DFT results

| crystal | case | theory | remark | result |
|---|---|---|---|---|
| clean Mo(110) | reaction MoCp2H2 → C10H11Mo* + H* (by C-H scission; MoCp2H2 = bis(cyclopentadienyl)dihydridomolybdenum) at a full inhibitor layer of acetylacetone (enol) (bound by Hacac → C5H7O2* + ½ H2; 3.3 per nm²), less one molecule per cell,, cell footprint 1.54 nm² | r2SCAN+rVV10 | - | Bader charge on the reacting C atom in the transition state -0.47 e; Bader charge on the reacting H atom in the transition state -0.12 e |
| otherwise H-covered 4H-SiC(0001) | reaction SiH2(g) + CH3* → CH2(SiH3)* (insertion in a surface bond) at a surface Si atom, a neighbouring Si bears H, 0.98 nm² cell | r2SCAN+rVV10 | - | Bader charge on the reacting C atom in the transition state -1.00 e; Bader charge on the reacting H atom in the transition state -0.37 e; Bader charge on the reacting Si atom in the transition state 1.92 e |
| clean W(110) | reaction HfCp(NMe2)3 → C11H22HfN3* + H* (by C-H scission; HfCp(NMe2)3 = (cyclopentadienyl)tris(dimethylamido)hafnium) at a full inhibitor layer of diethyl sulfide (bound by Et2S → C2H5S* + C2H5*; 2.7 per nm²), less one molecule per cell,, cell footprint 1.48 nm² | r2SCAN+rVV10 | an unconfirmed saddle; the inhibitors move aside, over an unknown barrier | Bader charge on the reacting C atom in the transition state -0.60 e; Bader charge on the reacting H atom in the transition state -0.17 e |
| bare Ru(0001) | reaction HfCp(NMe2)3 → C11H22HfN3* + H* (by C-H scission; HfCp(NMe2)3 = (cyclopentadienyl)tris(dimethylamido)hafnium) at a full inhibitor layer of CF3COOH (bound by CF3COOH → C2O2F3* + ½ H2; 6.3 per nm²), less one molecule per cell,, 1.57 nm² cell | r2SCAN+rVV10 | - | Bader charge on the reacting C atom in the transition state 0.59 e; Bader charge on the reacting H atom in the transition state -0.14 e |
| bare Cu(111) | reaction thiophene → C4H3S* + H* (by C-H scission), 0.88 nm² cell | r2SCAN+rVV10 | - | Bader charge on the reacting C atom in the transition state -0.43 e; Bader charge on the reacting H atom in the transition state -0.04 e |